At the HSE06 level, a hydrogen–hydrogen defect pair (H_{i}–H_{i}) in m-ZrO2 (charge +1, spin 1/2, about C1 symmetry, nucleus: Zr with 7 O at 2.07 to 2.27 Å, 3.25 Å from the atom with the most spin) (remark: not checked against measurements; this charge is never the stable one) shows a quadrupole coupling eQVzz/h of ⁹¹Zr of -16.1 MHz and a field-gradient asymmetry η of 0.38.
At the DD-PBE0 on HSE06 geometries level, lanthanum replacing hafnium (La_{Hf}) in HfZrO4 [Pc, #7] (polar orthorhombic phase, Hf and Zr in alternate (001) planes, charge +2, spin 3/2, about C1 symmetry, nucleus: Zr with 7 O at 2.03 to 2.28 Å, 7.65 Å from the atom with the most spin) (remark: a lower, rearranged state exists; the defect's images may have set the spin's place) shows a quadrupole coupling eQVzz/h of ⁹¹Zr of 23.3 MHz and a net spin on the atom (in its Voronoi cell) of 0.008 electrons.